Computed values

| Crystal | Symmetry | System | Theory | Remark | Substitutional energy [eV] |
|---|---|---|---|---|---|
| MoSiC₂ | P-4m2 | Al-for-Mo substitution, 1 out of 8 | LDA | doubtful: it includes the strain energy of another functional's geometry | -1.85 |
| bcc tungsten | - | Hf on a lattice site, 1 out of 32 | PBE | - | -0.16 |
| calcium nickel hydride (CaNiH₃) | R-3m | Cd-for-Ca substitution, 1 out of 7 | PBEsol | - | 2.88 |
| Li4TiO4 | Cmcm | V substituting for Ti, 1 in 4 | PBE | - | 2.32 |
| AuIn₂ intermetallic | Fm-3m | Ag-for-Au substitution, 1 out of 8 | PBE | - | 0.66 |
| CdZnGe₂P₄ | I-4 | In-for-Cd substitution, 1 out of 4 | AM05 | doubtful: it includes the strain energy of another functional's geometry | 0.64 |
| TaSiC2 | P3m1 | P substituting for C (next to 3 Si and 1 Ta), 1 in 18 | PBE | - | -0.58 |
| 4H-silicon carbide | - | P-for-C substitution (site 1 of 2), 1 out of 16 | PBE+D3(BJ) | doubtful: it includes the strain energy of another functional's geometry | 2.73 |
| Mg₅Zn intermetallic | P2/m | Li-for-Zn substitution, 1 out of 4 | PBEsol | - | -0.12 |
| copper iron tin sulfide | Fmm2 | Al-for-Sn substitution, 1 out of 4 | PBEsol | - | -1.63 |
| silicon-I | - | Bi on a lattice site, 1 out of 32 | LDA | doubtful: it includes the strain energy of another functional's geometry | 1.44 |
| copper niobium selenide | P-42m | Ta-for-Nb substitution, biaxially strained by -3% in the ordered crystal's own (001) plane, 1 out of 4 | LDA | doubtful: it includes the strain energy of another functional's geometry | 0.10 |